DFT results

We ran r2SCAN+rVV10 on Fm-3m LiBr(100) on R-3m CuCrO2(1-102) and found that its work of separation per unit area is 0.545 J/m2, its closest atomic contact across the interface is 1.93 Å and its dipole potential step across the interface is -0.237 eV.